Simulation summary

- a-HfO<sub>2</sub> with an OH site density of 6.7 sites/nm², reaction O-H* + HfCp(NMe2)3 → O-Hf(C5H5)(NMe2)2* + HNMe2 (HfCp(NMe2)3 = (cyclopentadienyl)tris(dimethylamido)hafnium) at a full inhibitor layer of trimethoxy(phenyl)silane (bound by SiPh(OMe)3 + H* → SiC8H11O2* + CH4O; 2.5 per nm²), less one molecule per cell,, surface cell area 1.19 nm², p = 10 Pa: transition-state theory on ωB97M-V//r2SCAN+rVV10 (remark: not checked against measurements; a surface atom is drawn up, over an unknown barrier; an unconfirmed saddle; one patch of a glass that a learned potential made; the reference layer relaxed to a lower form; the top may be a constrained point on the way into the layer; with estimated vibrations) log10 of the net rate per site in s⁻¹ at 150 °C, ignoring competing reactions -6.7, log10 of the net rate per site in s⁻¹ at 250 °C, ignoring competing reactions -6.3, log10 of the net rate per site in s⁻¹ at 350 °C, ignoring competing reactions -6.0